Simulation summary

MgO(100) (clean surface), surface Mg atom (bonded to 5 O; 2.2 Å below the adsorbate-free surface's top heavy atom) beside the adsorbed product of the step Si2Cl6 → SiCl3* + SiCl3* (SiCl3 = trichlorosilyl), coverage 0.71 × 10¹⁴ cm⁻² by HSE06 ΔSCF on r²SCAN+rVV10 geometries (remark: its lab check passed, but had no case like this; the product may have lower forms) -> core-level Mg 2p3/2 binding-energy shift (relative to the substrate's own line) 0.51 eV